According to LAK, an Al-for-Ge substitution (Al_Ge) in a sheet of GeO (with 25% aluminum) (remark: doubtful) has a calculated largest energy gap near the Fermi level of 1.311 eV.